substitutional S at the Ni site of the Σ5 (210)[001] symmetric tilt grain boundary in CsCl-type NiAl, preferred segregation site, areal solute density 1/0.73 nm⁻² | DFT-r2SCAN | shortest S-Ni distance from the solute: 2.14 angstrom | shortest S-Al distance from the solute: 2.39 angstrom | net Bader charge of the S solute: -1.48 e | Voronoi volume VV of solute S: 12.8 Å³
S substituting for Si at the metastable form of the coincidence interface of Si-terminated NiSi2(111) with N-terminated TiN(111), solute at its lowest-energy site, one per 0.88 nm², with TiN strained -2.8% and -2.8% to fit a 7:12 surface-cell match at 10.9° rotation | DFT-r2SCAN (remark: an idealized interface, with no sites tried inside the TiN; the clean interface may be only metastable) | shortest S-Ni distance from the solute: 2.20 angstrom | shortest S-Si distance from the solute: 2.39 angstrom | shortest S-N distance from the solute: 2.95 angstrom | net Bader charge of the S solute: -0.85 e | Voronoi volume VV of solute S: 13.8 Å³